First-principles data

1. free-standing (111) slab of polar orthorhombic (Pca21) HfO2 with 6 cation layers, P along c, +P face capped with 1 OH⁻ and −P face with 1 H⁺, 2 Gd substituting Hf plus 1 O vacancy per 45 Å² cell, dopants in the top cation layer of the +P face: r²SCAN on r²SCAN+rVV10 geometries (remark: not checked against measurements; includes a lasting rearrangement of the host) dissolution energy of bixbyite Gd2O3 with displaced host cations forming monoclinic HfO2 -0.974 eV per Gd